DFT results

* Na2IrF6 [P-31m], neutral interstitial Ir (Ir_{i}), pure-element reservoirs, 27-atom supercell: TM (remark: doubtful: it includes the strain energy of another functional's geometry) energy of formation 2.87 eV
* Cd3ZnTe4 [Pm], neutral missing Te atom (VTe) (site 3 of 4), pure-element reservoirs, 32-atom supercell: GGA-PBEsol energy of formation 2.55 eV
* TlCuF3 [I4/mcm], neutral missing Cu atom (VCu), pure-element reservoirs, 30-atom supercell: r2SCAN+SOC (remark: doubtful: it includes the strain energy of another functional's geometry) energy of formation 2.48 eV
* AuCu3Sn2Bi2 [P3m1], neutral interstitial Bi (Bi_{i}), pure-element reservoirs, 32-atom supercell: rev-vdW-DF2 (remark: doubtful: it includes the strain energy of another functional's geometry) energy of formation 3.37 eV
* Zr3Nb2Sn3 [P63/mcm], neutral Sn interstitial, 32-atom cell, from the pure elements: HSE (remark: doubtful: it includes the strain energy of another functional's geometry) energy of formation -0.06 eV
* NbPd5Al [P4/mmm], neutral missing Al atom (VAl), pure-element reservoirs, 28-atom supercell: SG4 (remark: doubtful: it includes the strain energy of another functional's geometry) energy of formation 2.78 eV
* Mg9LaY2 [C2/m], neutral missing Mg atom (VMg) (site 1 of 3), pure-element reservoirs, 36-atom supercell: HSE (remark: doubtful: it includes the strain energy of another functional's geometry) energy of formation 1.53 eV
* Mg4CdZnO6 [C2/m], neutral missing Mg atom (VMg) (site 1 of 2), pure-element reservoirs, 24-atom supercell: DFT-LDA (remark: doubtful: it includes the strain energy of another functional's geometry) energy of formation 8.76 eV
* Rb5AgSb2 [R-3m], neutral missing Rb atom (VRb) (next to 8 Rb and 6 Sb), pure-element reservoirs, 32-atom supercell: SevenNet-0 (machine-learned potential) energy of formation 0.04 eV
* Hg4SSe2Te [P1], neutral missing Se atom (VSe) (site 1 of 2), pure-element reservoirs, 32-atom supercell: HSE (remark: doubtful: it includes the strain energy of another functional's geometry) energy of formation 1.38 eV
* Cd5Zn3Se8 [Cm], neutral missing Zn atom (VZn) (site 2 of 3), pure-element reservoirs, 32-atom supercell: r2SCAN+D4 energy of formation 3.63 eV
* Na2CS3 [C2/c], neutral S-on-C antisite defect (SC), pure-element reservoirs, 36-atom supercell: optPBE-vdW (remark: doubtful: it includes the strain energy of another functional's geometry) energy of formation -0.09 eV
* TiNb [I4/mmm], neutral missing Nb atom (VNb) (site 2 of 2), 32-atom supercell, Ti-rich conditions: PET-MAD-S 1.6 (machine-learned potential) energy of formation 2.03 eV
* Pd2AuSe3 [P-3m1], neutral interstitial Pd (Pd_{i}), pure-element reservoirs, 36-atom supercell: TM (remark: doubtful: it includes the strain energy of another functional's geometry) energy of formation -0.17 eV
* Y4Ga3Al [Pmm2], neutral missing Y atom (VY) (next to 2 Al and 5 Ga), pure-element reservoirs, 32-atom supercell: PET-MAD-S 1.6 (machine-learned potential) energy of formation 3.47 eV
* In3AlO6 [P-6m2], neutral Al-on-In antisite (5-fold site), 30-atom cell, from the pure elements: r2SCAN+D3(BJ)-ATM energy of formation -4.60 eV
* Pd3Ag [Cmmm], neutral missing Ag atom (VAg), 32-atom supercell, Ag-rich conditions: HSE (remark: doubtful: it includes the strain energy of another functional's geometry) energy of formation 1.33 eV
* Zn3GaO4 [I-42m], neutral H at an interstitial site (H_{i}), pure-element reservoirs, 32-atom supercell: GGA-PBEsol energy of formation 0.34 eV
* Mg6YTi [P4/mmm], neutral Ti-on-Y antisite, 32-atom cell, from the pure elements: GGA-PBEsol energy of formation 1.04 eV
* PtZn3 [Pm-3m], neutral O at an interstitial site (O_{i}), 32-atom supercell, Pt-rich conditions: GGA-PBEsol (remark: doubtful) energy of formation -1.38 eV
* HfPd9Bi2 [P4/mmm], neutral interstitial Hf (Hf_{i}), pure-element reservoirs, 24-atom supercell: rMS-RPBEl (remark: doubtful: it includes the strain energy of another functional's geometry) energy of formation 5.66 eV
* MgCdZn3O5 [Cm], neutral missing O atom (VO) (site 4 of 5), pure-element reservoirs, 30-atom supercell: GGA-PBEsol energy of formation 3.30 eV
* Ti2TaNbC4 [I4/mmm], neutral C vacancy (next to 1 Nb, 1 Ta and 4 Ti), 32-atom cell, from the pure elements: PET-MAD-S 1.6 (machine-learned potential) energy of formation 0.98 eV
* NaSr4B3N6 [Im-3m], neutral interstitial Sr (Sr_{i}), pure-element reservoirs, 28-atom supercell: GGA-PBEsol energy of formation 5.14 eV
* NbWMo2Si8 [I4/mmm], neutral missing Si atom (VSi) (next to 1 Mo, 2 Nb, 5 Si and 2 W), pure-element reservoirs, 24-atom supercell: SCAN+rVV10 energy of formation 3.10 eV
* Sn2GeSi5 [P3m1], neutral interstitial Si (Si_{i}), pure-element reservoirs, 64-atom supercell: r²SCAN (remark: doubtful) energy of formation 2.75 eV
* ZrTaSeTe3 [P3m1], neutral Ta-on-Zr antisite defect (TaZr), pure-element reservoirs, 24-atom supercell: DFT-LDA (remark: doubtful: it includes the strain energy of another functional's geometry) energy of formation 1.95 eV
* Zn2PBr [P-4m2], neutral missing Br atom (VBr), pure-element reservoirs, 32-atom supercell: GGA-PBEsol energy of formation 3.65 eV
* Zr2WMoC4 [P2/m], neutral Zr vacancy (site 1 of 2), 32-atom cell, from the pure elements: GGA-PBEsol energy of formation 5.63 eV
* Sc4BiSe3 [Pmmm], neutral H at an interstitial site (H_{i}), pure-element reservoirs, 32-atom supercell: HSE (remark: doubtful: it includes the strain energy of another functional's geometry) energy of formation 0.07 eV
* KTaO3 [R-3], neutral Li interstitial, 40-atom cell, from the pure elements: DFT-LDA (remark: doubtful: it includes the strain energy of another functional's geometry) energy of formation 0.24 eV
* Ca2PtPd3Al4 [P-4m2], neutral Pt-on-Pd antisite (5-fold site), 30-atom cell, from the pure elements: GGA-PBEsol energy of formation -0.71 eV